At the r²SCAN level, As substituting for Si at the Σ5 (310)[001] symmetric tilt grain boundary in diamond-cubic Si (substituting for Si 3.6 Å from the boundary plane, charge 0, one solute atom per 0.94 nm²) (remark: not checked against measurements; a carrier is delocalized, so it depends on the cell's size) shows an energy of the segregated solute minus that of the solute on a substitutional site in bulk Si of -0.04 eV.